DFT results

With HSE, we obtain for a Si atom (bonded to 3 O at 1.62 to 1.64 Å and 1 Si at 2.42 Å; 1.3 Å into the amorphous SiO2 from the interface) in a stack of SiO2/Si(001) stack (remark: one small model of the interface) a q_IAO(Si) in the ground state of 1.47 e.

Calculations on a Si atom (bonded to 3 O at 1.62 to 1.63 Å and 1 Si at 2.46 Å; 1.3 Å from the defect's centre; 4.5 Å into the amorphous SiO2 from the interface) at an O vacancy (charge 0; 4.0 Å into the amorphous SiO2 from the interface) in a stack of SiO2/4H-SiC(11-20) with HSE (remark: one small model of the interface) yield a q_IAO(Si) in the ground state of 1.39 e.

Calculations on a Si atom (bonded to 4 O at 1.61 to 1.63 Å; 3.2 Å from the defect's centre; 2.4 Å into the amorphous SiO2 from the interface) at interstitial H (charge -1; at the interface) in a stack of SiO2 on Si0.75Ge0.25(110) strained to Si with HSE (remark: one small model of the interface) yield a q_IAO(Si) in the ground state of 1.81 e.